First-principles data

formula, symmetry, theory, remark, result
AlB2P2As, I-4m2, r2SCAN, doubtful, electron effective mass 0.35 m_e
magnesium cadmium tin oxide (MgCd3Sn2O8), Pm, PBEsol, doubtful, reciprocal of the direction-averaged inverse hole effective mass 2.658 m_e